[r2SCAN on r2SCAN+rVV10 geometries] bare (001) surface of C54-TiSi2, surface Ti atom (bonded to 6 Si, and to O of the adsorbate; level with the adsorbate-free surface's top heavy atom) beside adsorbed atomic O, at a coverage of 0.64/nm² (remark: the thin slab distorts; the surface is metastable, as it has a lower form): Bader effective charge of titanium in the ground state = 1.42 e, Bader charge on Ti in the core-hole state, including the charge of the hole = 1.01 e